Simulation summary

According to rev-vdW-DF2//r2SCAN+rVV10, the reaction 1/2 O2(g) → O(surface) on Ge(100)-(2×1), with one H on each dimer atom, after adsorbing 6.3 O per nm² (1.28 nm² cell) (remark: r2SCAN+rVV10 missed its lab check on metals; a rebuilt layer, which a real surface needn't reach) has an average reaction energy from zero to this coverage of -2.62 eV and a mean energy of reaction for raising the coverage from 3.1 per nm² to this value of -2.62 eV. According to HSE06//r2SCAN+rVV10, the reaction HI(g) → I(surface) + 1/2 H2(g) on I-covered 4H-SiC(112̄0) (bare starting surface, 3.7 I nm⁻²) (1.07 nm² cell) (remark: r2SCAN+rVV10 missed its lab check on metals) has an average reaction energy from zero to this coverage of -1.19 eV. According to RPBE//r2SCAN+rVV10, the reaction HF(g) → HF(surface, split or whole) on restructured a-SiO₂ terminated by free OH after adsorption of 0.7 HF molecules per nm² (1.45 nm² cell) (remark: not checked against measurements; a rebuilt layer, which a real surface needn't reach; its edge-sharing tetrahedra may be unusually reactive; one patch of a glass that a learned potential made) has an average reaction energy from zero to this coverage of -2.15 eV. According to RPBE//r2SCAN+rVV10, the reaction S(g) → S(surface) on silicon (100) surface, initially bare with p(2×2) buckled dimers, with 1.7 × 10¹⁴ S atoms/cm² adsorbed (1.18 nm² cell) (remark: r2SCAN+rVV10 missed its lab check on metals) has an average reaction energy from zero to this coverage of -4.38 eV. According to HSE06//r2SCAN+rVV10, the reaction HF(g) → HF(surface, split or whole) on (0001) surface of GaN, three quarters of its topmost gallium atoms capped by NH₂ and the remainder by NH₃, following adsorption of 3.8 HF per square nanometer (1.05 nm² cell) (remark: not checked against measurements; the polar slab has an unscreened field) has an average reaction energy from zero to this coverage of -1.34 eV and a mean energy of reaction for raising the coverage from 1.9 per nm² to this value of -1.27 eV. According to r2SCAN+rVV10, the reaction O(surface) + F2(g) → 2 F(surface) + 1/2 O2(g) on rearranged bare monoclinic ZrO₂(001) after replacement of 5.6 O/nm² with 2 F each (1.07 nm² cell) (remark: not checked against measurements) has an average reaction energy from zero to this coverage of -5.58 eV. At the rev-vdW-DF2//r2SCAN+rVV10 level, the reaction HCl(g) → Cl(surface) + 1/2 H2(g) on Cl-covered Rh(111) at a coverage of 12.1 Cl atoms/nm², starting from the clean surface (0.75 nm² cell) (remark: r2SCAN+rVV10 missed its lab check; a rebuilt layer, which a real surface needn't reach; r2SCAN+rVV10's magnetism here may be an artefact) shows an average reaction energy from zero to this coverage of -0.53 eV. According to rev-vdW-DF2//r2SCAN+rVV10, the reaction O(surface) + Cl2(g) → 2 Cl(surface) + 1/2 O2(g) on initially bare α-MoO3(010), after replacing 0.8 O per nm² by 2 Cl each (1.29 nm² cell) (remark: not checked against measurements; a rebuilt layer, which a real surface needn't reach; the slab may be too thin) has an average reaction energy from zero to this coverage of 1.30 eV. At the RPA@PBEsol//r2SCAN+rVV10 level, the reaction HCl(g) → HCl(surface, split or whole) on reconstructed hydroxylated tetragonal SrTiO₃(001), SrO-terminated, with OH bridging two Sr and lattice OH, after adsorbing 1.7 HCl per nm² (1.21 nm² cell) (remark: not checked against measurements; a rebuilt layer, which a real surface needn't reach) shows an average reaction energy from zero to this coverage of -1.93 eV. At the rev-vdW-DF2//r2SCAN+rVV10 level, the reaction NH2(surface) + HBr(g) → Br(surface) + NH3(g) on AlN(101̄0) passivated by one NH₂ on each outermost Al and one H on each outermost N, after replacing 4.3 NH₂ per nm² by Br (0.93 nm² cell) (remark: not checked against measurements) shows an average reaction energy from zero to this coverage of -0.81 eV and a mean energy of reaction for raising the coverage from 2.2 per nm² to this value of -0.74 eV. At the r2SCAN+rVV10 level, the reaction 1/2 F2(g) → F(surface) on F-covered Cu(100) at a coverage of 11.8 F atoms/nm², starting from the clean surface (1.01 nm² cell) (remark: this method missed its lab check; a rebuilt layer, which a real surface needn't reach) shows an average reaction energy from zero to this coverage of -3.12 eV and a mean energy of reaction for raising the coverage from 7.9 per nm² to this value of -2.86 eV. At the RPBE//r2SCAN+rVV10 level, the reaction HF(g) → HF(surface, split or whole) on fluorinated monoclinic HfO₂(001) carrying 7.6 μ-F per nm², after 5.7 HF per nm² have adsorbed (1.05 nm² cell) (remark: not checked against measurements; a rebuilt layer, which a real surface needn't reach; the starting surface has a lower form) shows an average reaction energy from zero to this coverage of -0.81 eV and a mean energy of reaction for raising the coverage from 3.8 per nm² to this value of -0.41 eV. According to RPBE//r2SCAN+rVV10, the reaction HI(g) → I(surface) + 1/2 H2(g) on reconstructed clean C54-TiSi₂(001) after adsorption of 5.1 I per nm² (1.57 nm² cell) (remark: not checked against measurements; a rebuilt layer, which a real surface needn't reach) has an average reaction energy from zero to this coverage of -1.47 eV. According to rev-vdW-DF2//r2SCAN+rVV10, the reaction F(g) → F(surface) on initially bare Ir(100), after adsorbing 27.2 F per nm² (1.18 nm² cell) (remark: r2SCAN+rVV10 missed its lab check; a rebuilt layer, which a real surface needn't reach) has an average reaction energy from zero to this coverage of -3.23 eV.